Q: What does r2SCAN ΔSCF on r2SCAN+rVV10 geometries give for a W atom (in F5W; bonded to 5 F, and to N of the surface) of the adsorbed product of the step WF6 → WF5* + F* on bare (10-10) face of GaN (coverage 1.01 per nm²) (remark: not checked against measurements; the product may have lower forms; less sure for a transition metal in a compound)?
A: The initial-state contribution to the tungsten 4f7/2 chemical shift from tungsten with 6 bonded fluorine neighbours in WF6 vapour is -1.55 eV.